Calculated properties

According to optB86b-vdW, ZnCuPt$_{2}$ (I4/mmm) has a density of states within about 0.2 eV of the Fermi level of 0.358 states/eV per atom and a mean Fermi velocity of 7.867 10⁵ m/s.
At the HSE06 level, Al$_{2}$NiY (Cmcm) (remark: doubtful: the average over energy may be far from the value at the Fermi level itself, and can even change the other way) shows a density of states within about 0.2 eV of the Fermi level of 0.333 states/eV per atom.
At the r2SCAN level, PtPd$_{2}$MnO$_{6}$ (Cmmm) (+1.5% biaxial strain in the (001) plane, other dimensions held) shows a density of states within about 0.2 eV of the Fermi level of 0.383 states/eV per atom, a spin polarisation near the Fermi level of -13.15 %, a largest spin moment on one atom of 4.144 μB, an energy relative to the unstrained cell of 6.869 meV/atom and a mean in-plane stress, positive in tension of 6.355 GPa.
At the r2SCAN level, NiCu2Al (F-43m) (on the lattice of PtCu2Al) shows a density of states within about 0.2 eV of the Fermi level of 0.423 states/eV per atom, a mean Fermi velocity of 7.939 10⁵ m/s and a largest spin moment on one atom of 0.000 μB.
According to WC, Mo$_{3}$Ti$_{2}$Ta (P4/mmm) has a density of states within about 0.2 eV of the Fermi level of 1.537 states/eV per atom.
At the SOGGA level, AgNiY$_{2}$ (Amm2) shows a density of states within about 0.2 eV of the Fermi level of 0.674 states/eV per atom and a mean Fermi velocity of 4.065 10⁵ m/s.
According to r²SCAN-L, V$_{2}$GeO (R3m) has a density of states within about 0.2 eV of the Fermi level of 1.007 states/eV per atom and a mean Fermi velocity of 1.679 10⁵ m/s.
At the HISS level, orthorhombic ruthenium diboride (+0.5% biaxial strain in the (100) plane) shows a density of states within about 0.2 eV of the Fermi level of 0.103 states/eV per atom, an energy relative to the unstrained cell of 0.972 meV/atom and a mean in-plane stress, positive in tension of 3.586 GPa.